Computed values

PBEsol run on Ru2WNbO8 (#47), neutral point defect v_{O} (next to 2 Ru and 1 W), 36-atom cell, from the pure elements finished: defect formation enthalpy ΔHf = 4.28 eV
LDA run on Ti5Ge2Sb (I4/mcm), neutral Ge vacancy, 32-atom cell, from the pure elements (remark: doubtful: it includes the strain energy of another functional's geometry) finished: defect formation enthalpy ΔHf = 3.72 eV
r2SCAN+SOC run on Ti2W (P-3m1), neutral Ti-on-W antisite, 27-atom cell, Ti-rich finished: defect formation enthalpy ΔHf = 0.33 eV
LDA run on Al4Pt2WTi (#25), neutral point defect Pt_{Al} (site 4 of 4), 32-atom cell, from the pure elements (remark: doubtful: it includes the strain energy of another functional's geometry) finished: defect formation enthalpy ΔHf = 0.49 eV